Computed values

| Crystal | Space group | Method | Bulk modulus B_0 [GPa] |
|---|---|---|---|
| D019 Co3Pt | P63/mmc | DFT (r2SCAN) | 229 |
| tetragonal CoNiPt2 | P4/mmm | DFT (r2SCAN) | 228 |
| Hf3NbCo8 | R3m | DFT (r2SCAN) | 190 |
| MnGe2 | I4/mcm | DFT (r2SCAN) | 89 |
| trigonal GaSnO3 | P-31m | DFT (r2SCAN) | 109 |
| tetragonal Th2NiC2 | I4/mmm | DFT (r2SCAN) | 138 |
| tetragonal NiRhAl2 | P4/mmm | DFT (r2SCAN) | 194 |
| tetragonal Ba2Ta5O9 | P4/mmm | DFT (r2SCAN) | 208 |
| orthorhombic La3ZnO6 | Cmc21 | DFT (r2SCAN) | 110 |
| YFeH4 | Cmcm | r2SCAN+rVV10 | 117 |
| chalcopyrite MgSiAs2 | - | r2SCAN+rVV10 | 67 |
| cubic K2SiH6 | - | DFT (r2SCAN) | 21 |
| orthorhombic Sc2Se2S | Fddd | DFT (r2SCAN) | 55 |
| tetragonal Ti3Fe2Be | P4/mmm | DFT (r2SCAN) | 177 |
| monoclinic Ir2O5 | C2/c | DFT (r2SCAN) | 191 |
| cubic RhAl2 | Fd-3m | DFT (r2SCAN) | 142 |